Computed values

According to PET-MAD-S 1.6 (machine-learned potential), NaSrHgBi (F4̄3m) (-4.5% (001) biaxial strain) has an average volume per atom of 29.3 Å3/atom.
According to DFT-HSE06, CaIrGaSn (Cmc2₁) (at a pressure of 1.5 GPa) has an average volume per atom of 20.3 Å3/atom.